With r2SCAN, we obtain for YNp5P6 (space group C2/m) a Drude plasma frequency of 2.22 eV, a √⟨v_F²⟩ of 4.42 ×10⁵ m/s, a resistivity–mean free path product (ρλ) of 47.2 ×10⁻¹⁶ Ω m², a minimum plasma energy ħω_p of 2.11 eV, a ħω_p (max) of 2.37 eV and a ρ × λ (best axis) of 40.3 ×10⁻¹⁶ Ω m².
Calculations on Rb2BiNpS4 (space group P2/m) with r2SCAN+rVV10 yield an effective electron mass in the b direction of 0.24 m0, an electron eff. mass (5° off the (100) normal) of 0.90 m0 and a me* at 5° from c of 2.2 m0.